Calculated properties

r2SCAN predicts that Sr₃Al₂P₄ (C2/c, #15) has a heat of formation of -1.2 eV/atom.
r²SCAN+rVV10 gives B3 BeS a heat of formation of -1.2 eV/atom. Experimentally, it has a formation enthalpy of -56 kcal/mol (zincblende, 298.15 K, solution calorimetry).